First-principles data

r2SCAN with HSE06 band edges gives substitutional Li on the Ca site in CaTiTeO₆ in P312 a unpaired electrons (charge +2) of 1, a unpaired electrons (charge +1) of 0.00, a unpaired electrons (charge 0) of 1 and a unpaired electrons (charge -1) of 0.00.

r2SCAN with HSE06 band edges gives substitutional Mg on the Y site in YScO₂Se in P2₁/m (remark: further charges may be stable) a unpaired electrons (charge 0) of 1 and a unpaired electrons (charge -1) of 0.00.

r2SCAN with HSE06 band edges predicts that antisite S on the Zn sublattice in magnesium zinc sulfide Mg₃ZnS₄ in P4̄3m has a unpaired electrons (charge +2) of 0.00, a unpaired electrons (charge +1) of 1, a unpaired electrons (charge 0) of 0.00, a unpaired electrons (charge -1) of 1 and a unpaired electrons (charge -2) of 0.00.

r2SCAN with HSE06 band edges gives interstitial Zr in monoclinic ZrO2 in P21/c (remark: further charges may be stable) a unpaired electrons (charge +4) of 0.00, a unpaired electrons (charge +3) of 1, a unpaired electrons (charge +2) of 0.00, a unpaired electrons (charge +1) of 1 and a unpaired electrons (charge 0) of 0.00.